DFT results

## triclinic ZnPSe2S (P-1)
DD-RSH-CAM results
calculated band gap: 2.85 eV